Calculations on ZrO2 (P42/nmc) with GW (G₀W₀@PBEsol) yield a theoretical direct band gap of 5.786 eV. In the lab, ZrO2 (tetragonal, P42/nmc) shows a smallest direct gap of 5.87 eV (film, nanostructure, 5 nm layers in Al2O3 nanolaminate, Al2O3 absorption subtracted, optical transmission and reflection).

Calculations on beta-quartz SiO₂ with DFT-HSE06 yield a theoretical bandgap energy of 7.34 eV. As measured, SiO2 (phase not stated) has a band gap of 9.0 eV (300 K).

With PBE+D3(BJ), we obtain for ordered WS₁.₇₅Se₀.₂₅ (P3m1) (+0.8% uniaxial strain along [1-100]) a strain energy of 0.726 meV/atom and a σ (uniaxial, tension positive) of 1.826 GPa.

With r²SCAN+SOC, we obtain for Ca3SiS (P3m1) (remark: doubtful: it includes the strain energy of another functional's geometry) a heat of formation of -0.95 eV atom⁻¹.

Calculations on Na₂Co₂B₂O₇ (P3̄1c) with PBE+U yield an a-axis lattice constant of 5.005 Å and a length of lattice vector c of 15.40 Å.

Calculations on CaMg₁₄Nb (P6̄m2) (+0.8% biaxial strain in the (0001) plane) with r²SCAN+D3(BJ) yield an average volume per atom of 22.7 Å3/atom.

Calculations on BaPb7Zn4S12 (Pm) with DFT-PBE yield an electron effective mass m* of 0.30 m₀.

With DFT-r2SCAN, we obtain for MoPd₂NiGe₂ (P4̄m2) (-2.4% biaxial strain in the (100) plane) a length of lattice vector c of 6.606 Å, a ρ of 9.657 g cm⁻³ and an out-of-plane strain ε_⊥ for the (100) orientation of 3.985 %.

Calculations on ordered ZnS₀.₈₇₅Te₀.₁₂₅ (P3m1) (-1.2% uniaxial strain along [11-20]) with DFT-PBEsol yield a strain energy of 0.908 meV/atom and a σ (uniaxial, tension positive) of -1.091 GPa.

Calculations on As3AlB2N6 (Amm2) with rev-vdW-DF2 yield a ρ of 3.625 g cm⁻³, an average nearest-neighbor distance ⟨d_NN⟩ of 1.676 Å, an a-axis lattice constant of 5.381 Å, a unit cell dimension b of 2.785 Å, a length of lattice vector c of 21.85 Å and a ⟨d⟩ from the As site to its 3 NNs of 2.021 Å.

With revTPSS, we obtain for WTaCSi (R3m) (remark: doubtful: it includes the strain energy of another functional's geometry) a heat of formation of -0.20 eV atom⁻¹.

Calculations on SrI₂ (Fm3̄m) (+3% biaxial strain in the (001) plane, other dimensions held) with GLLB-SC yield a theoretical direct band gap of 5.639 eV.

Calculations on ordered SnTe₁.₅S₀.₅ (Cm) (+3% biaxial strain in the (010) plane, other dimensions held) with rev-vdW-DF2 yield a DOS within ~0.4 eV of E_F of 0.561 states/eV per atom, a strain energy of 11.55 meV/atom and a mean in-plane stress σ_∥ (positive = tensile) of 1.932 GPa.

Calculations on YSc₂N₃ (I4/mmm) (+1.6% biaxial strain in the (001) plane) with rev-vdW-DF2 yield a softest optical mode frequency at q = 0 (negative if unstable) of 129.9 cm-1.

With PET-OMat-S+D3(BJ) (machine-learned potential), we obtain for orthorhombic NbPO₅ (Pnma) (-1% uniaxial strain along [100]) a strain energy of 0.802 meV/atom and a σ (uniaxial, tension positive) of -1.693 GPa.

Calculations on LuSbBi (C2) with SevenNet-0 (machine-learned potential) yield an average volume per atom of 28.4 Å3/atom.

With DFT-PBE, we obtain for ordered K₁.₅Na₀.₅SO₄ (P3̄m1) (remark: doubtful) an orientationally averaged effective hole mass (harmonic average) of 5.260 m₀.

With rSCAN, we obtain for WC-type MoN (P6̄m2) a DOS within ~0.2 eV of E_F of 0.550 states/eV per atom and a mean Fermi velocity ⟨v_F⟩ of 6.243 10⁵ m/s.

Calculations on beta-quartz-type BeF₂ with PBEsol+D3 (remark: doubtful) yield an orientationally averaged effective hole mass (harmonic average) of 5.044 m₀.

Calculations on V2WP3 (P-62c) with LAK yield a DOS within ~0.4 eV of E_F of 0.451 states/eV per atom.

With DFT-PBE, we obtain for CuAu-ordered In₀.₅Ga₀.₅Sb a heat of formation of -0.13 eV atom⁻¹.

Calculations on In₃PAsSb (Cm) with MS2 yield an average volume per atom of 29.4 Å3/atom.

Calculations on HfCo6Ge6 (P6/mmm) (+1.2% biaxial strain in the (0001) plane) with DFT-PBEsol yield an out-of-plane strain ε_⊥ for the (0001) orientation of -0.633 %.

Calculations on corundum V₂O₃ with DFT-PBEsol yield a net magnetic moment μ of 0.44 μB/atom.